{"compound": "La-Au-Zn compound LaAu₂Zn₂", "space_group": "I4/mmm", "method": "MACE-MPA-0 (machine-learned potential)", "incompressibility [GPa]": 77}
{"compound": "CdMg₃ZnSTe₄", "space_group": "Cm", "method": "DFT-PBEsol", "incompressibility [GPa]": 43}